Be4SnS4 (I4_1md) | r2SCAN+rVV10 | volumetric mass density 3.25 g/cm³ | energy above the convex hull of competing phases 260 meV atom⁻¹ | cohesive energy of the solid 4.32 eV per atom | D(EF) 0.10 per eV per atom
Sn3Se7 (P-3m1) | r2SCAN+rVV10 | volumetric mass density 5.78 g/cm³ | energy above the convex hull of competing phases 21 meV atom⁻¹ | cohesive energy of the solid 3.31 eV per atom
HfTiMnC (P4/mmm) | r2SCAN meta-GGA | volumetric mass density 8.56 g/cm³ | cohesive energy of the solid 5.99 eV per atom | D(EF) 0.55 per eV per atom
Na2Sn2Se3 (Cc) | rev-vdW-DF2 | volumetric mass density 4.33 g/cm³ | energy above the convex hull of competing phases 31 meV atom⁻¹
Ni2CrRuO6 (R-3) | r2SCAN+U | volumetric mass density 6.00 g/cm³ | energy above the convex hull of competing phases 67 meV atom⁻¹
SnGeSi2 (R32), no spin | r2SCAN meta-GGA | volumetric mass density 4.14 g/cm³ | cohesive energy of the solid 4.06 eV per atom
FePt2 (I4/mmm) | r2SCAN meta-GGA | volumetric mass density 17.18 g/cm³ | energy above the convex hull of competing phases 5 meV atom⁻¹ | cohesive energy of the solid 5.65 eV per atom | D(EF) 0.57 per eV per atom
MAX-phase Ti2AlN | r2SCAN meta-GGA | volumetric mass density 4.34 g/cm³ | energy above the convex hull of competing phases -41 meV atom⁻¹ | cohesive energy of the solid 5.73 eV per atom | D(EF) 0.46 per eV per atom; vs experiment: density = 4.31 g/cm³ (H phase, 298 K, from X-ray lattice parameters)
MgAl2Se4 spinel | r2SCAN+rVV10 | volumetric mass density 4.24 g/cm³ | energy above the convex hull of competing phases 33 meV atom⁻¹ | cohesive energy of the solid 3.99 eV per atom
Gd2MoO5 (I4/m) | r2SCAN meta-GGA | volumetric mass density 7.45 g/cm³ | cohesive energy of the solid 6.56 eV per atom
Be3Al2C3 (R-3m) | r2SCAN+rVV10 | volumetric mass density 2.75 g/cm³ | cohesive energy of the solid 5.50 eV per atom
ScAg3GaBi3 (P4mm) | r2SCAN+rVV10 | volumetric mass density 9.07 g/cm³ | energy above the convex hull of competing phases 65 meV atom⁻¹ | cohesive energy of the solid 3.22 eV per atom | D(EF) 0.26 per eV per atom